Q: What does HSE06 give for SnGe4SeTe4 [Cm, no. 8]?
A: The theoretical direct band gap is 0.881 eV.

Task: estimate the LDA result for KLiNb2O6 (potassium lithium niobium oxide) [R32, no. 155] (at 4 GPa).
Answer: theoretical direct band gap 1.913 eV